DFT (PBEsol) run on SrB2C2, (100) film, about 8 Å thick ({110} on the underlying tetragonal axes), with P for the outermost B finished: E_vac − EF = 4.72 eV